With LAK on r2SCAN geometries, we obtain for an O atom (bonded to 1 In and 2 Ga; to 1 In, 2 Ga and 1 Zn without the defect; 2.48 Å from the defect) at an O vacancy (charge +2; the missing O was bonded to 2 In, 1 Ga and 1 Zn; nearest metals Zn at 2.5 Å, In at 2.5 Å, Ga at 2.7 Å, In at 2.8 Å and Zn at 3.1 Å) in amorphous InGaZnO4 (remark: such values missed their lab check; a learned potential made the glass) a ¹⁷O quadrupole coupling constant (C_Q) of 5.83 MHz.